Computed values

RuN2O7 in P2/m, nonmagnetic calculation by r²SCAN+rVV10 => calculated density 2.78 g/cc, cohesive energy of the solid 3.93 eV/atom